First-principles data

Formula & Symmetry & Theory & V/N [Å³ per atom] \\
\hline
rhombohedral calcium copper silicide Ca$_2$Cu$_3$Si & R$\bar{3}$m, No. 166 & LDA & 16.0 \\